orthorhombic LaPdGa₂Si(100) surface in #44, 4.2 Å film | GGA-PBEsol | D(E) averaged from about 0.2 eV below to about 0.2 eV above EF 0.686 states/eV per atom
RhBi2 in P21/c, (001) surface, 6.2 Å film | r2SCAN+D3(BJ)-ATM | D(E) averaged from about 0.2 eV below to about 0.2 eV above EF 0.396 states/eV per atom
cubic YPdNiIn in #216 | HSE | D(E) averaged from about 0.2 eV below to about 0.2 eV above EF 0.458 states/eV per atom | average band velocity magnitude at EF 7.145 10⁵ m/s
tetragonal HfCuGeSi(100) surface in #129, 11.1 Å film | r²SCAN | D(E) averaged from about 0.2 eV below to about 0.2 eV above EF 0.413 states/eV per atom
orthorhombic HfAuIn(001) surface in #63, 8.4 Å film | rev-vdW-DF2 | D(E) averaged from about 0.2 eV below to about 0.2 eV above EF 0.571 states/eV per atom
rhombohedral VPd₂Au(11-20) surface in #160, 4.1 Å film | GGA-PBEsol (remark: doubtful) | D(E) averaged from about 0.2 eV below to about 0.2 eV above EF 1.016 states/eV per atom
tetragonal Sc₂MoMn(110) surface in #99, 4.3 Å film | HSE | D(E) averaged from about 0.2 eV below to about 0.2 eV above EF 0.989 states/eV per atom
rhombohedral ZrTa₂WC₄ in #160 | HSE | D(E) averaged from about 0.2 eV below to about 0.2 eV above EF 0.261 states/eV per atom
monoclinic Ta₂WMo₈(001) surface in #12, 6.8 Å film | r²SCAN | D(E) averaged from about 0.2 eV below to about 0.2 eV above EF 0.976 states/eV per atom
rhombohedral Ta₂Co₃Au₂(0001) surface in #166, 13.3 Å film | PBEsol+SOC | D(E) averaged from about 0.2 eV below to about 0.2 eV above EF 0.871 states/eV per atom | max. atomic spin moment ms 0.920 μ_B | largest absolute orbital contribution to an atom's magnetic moment 0.073 μ_B
IrAg2CuAl4 in P3m1, (11-20) surface, 10.5 Å film | GGA-PBEsol (remark: doubtful: the cells may differ in a second way, such as a distortion that only some of them made, so their differences needn't come from the stated change) | D(E) averaged from about 0.2 eV below to about 0.2 eV above EF 0.355 states/eV per atom
monoclinic TaSn₂S₄Se₂ in #8, 2D slab, 2 layers | MS-PBEl (remark: doubtful: the cells may differ in a second way, such as a distortion that only some of them made, so their differences needn't come from the stated change) | D(E) averaged from about 0.2 eV below to about 0.2 eV above EF 0.206 states/eV per atom
hexagonal Ti₃Pd₃Ge₂Si(10-10) surface in #189, 5.7 Å film | HSE | D(E) averaged from about 0.2 eV below to about 0.2 eV above EF 0.587 states/eV per atom
V11Fe in Immm, (001) surface, 6.2 Å film | r2SCAN+rVV10 | D(E) averaged from about 0.2 eV below to about 0.2 eV above EF 1.430 states/eV per atom
tetragonal Pt₃Cu(110) surface in #123, 9.7 Å film | GGA-PBEsol | D(E) averaged from about 0.2 eV below to about 0.2 eV above EF 1.385 states/eV per atom
Sr3Mg2Al4 in C2/m, (110) surface, 8.8 Å film | HISS | D(E) averaged from about 0.2 eV below to about 0.2 eV above EF 0.439 states/eV per atom